Computed values

Calculations on hexagonal InCa3N3(0001) surface (#176) (7.5 Å film) with r²SCAN+SOC yield a surface energy of 0.62 J/m2.
Calculations on monoclinic AlGaCl4(001) surface (#14) (14.1 Å film) with LDA (remark: doubtful: it includes the strain energy of another functional's geometry) yield a surface energy of 0.10 J/m2.
Calculations on tetragonal AlIr3V2(110) surface (#123) (7.9 Å film) with SevenNet-0 (machine-learned potential) yield a surface energy of 1.57 J/m2.
With LDA, we obtain for cubic CdBa(110) surface (#221) (5.9 Å film) (remark: doubtful: it includes the strain energy of another functional's geometry) a surface energy of 0.51 J/m2.